- magnesium zinc fluoride (Mg3Zn7F20) [Cmmm, orthorhombic]: HSE06 computed smallest direct band-gap energy E_g,dir 6.62 eV
- sodium lithium antimonide (Na3Li3Sb2) [P-4m2, tetragonal]: HSE06 computed smallest direct band-gap energy E_g,dir 1.29 eV
- neodymium beryllium oxide (Nd2Be2O5) [C2/c, monoclinic]: HSE06 (remark: 4f levels left out) computed smallest direct band-gap energy E_g,dir 5.66 eV, computed fundamental gap including spin–orbit effects 5.64 eV
- HgCd4TeSe4 [I-4, tetragonal]: HSE06 computed smallest direct band-gap energy E_g,dir 1.13 eV